Task: estimate the MACE-MPA-0 (machine-learned potential) result for monoclinic CuPdIn in C2/m.
Answer: lowest zone-centre optic mode frequency (negative when imaginary) 55.69 cm-1

Task: estimate the r²SCAN+D3(BJ)-ATM result for Zn3SSeTe in Cm.
Answer: lowest zone-centre optic mode frequency (negative when imaginary) 62.60 cm-1, ε∞ (isotropic average) 6.625 and orientationally averaged refractive index in the long-wavelength limit 2.574

Task: estimate the PBEsol result for tetragonal Nb3Ru4Ir in I4/mmm.
Answer: lowest zone-centre optic mode frequency (negative when imaginary) 107.1 cm-1

Q: What does r2SCAN give for tetragonal Hf2MnAu in P4/mmm (in the unit cell of Hf2MoAu)?
A: The lowest zone-centre optic mode frequency (negative when imaginary) is 79.64 cm-1.